{"compound": "low-cristobalite SiO₂(101) carrying 4.9 single silanol (≡Si–OH) sites per nm²", "system": "etch step (*O)3SiBr + HF(g) + H2O(g) → (*O)2SiBrF + *OH + H2O(g) (HF breaking the Si-O back bond, with H2O as the proton's relay), periodic slab with a lateral area of 1.63 nm²", "method": "HSE06-D3(BJ)//r2SCAN+rVV10 with a CCSD(T) cluster correction", "remark": "r2SCAN+rVV10 missed its lab check on barriers; a better way to the gas may need less", "overall Ea (max. rise from any state to a later one, incl. desorption) [eV]": 1.92}
{"compound": "monoclinic InGaZnO₄", "space_group": "P2/m", "system": "aluminum-zinc pair (Al_{Ga}–Zn_{Ga}), Ga and Zn ordered in rows, charge 0, spin 1/2, about Cs symmetry, nucleus: O with 1 Al at 1.88 Å and 3 In at 2.23 to 2.27 Å, 2.6 Å from the atom with the most spin", "method": "HSE06 hybrid DFT", "¹⁷O principal hyperfine coupling constant (smallest in magnitude) [MHz]": 2.93, "oxygen-17 hyperfine interaction tensor eigenvalue with the middle absolute value [MHz]": 3.01, "¹⁷O principal hyperfine coupling constant (largest in magnitude) [MHz]": -25.1, "core correction A1c to the ¹⁷O Fermi-contact hyperfine coupling [MHz]": 7.88}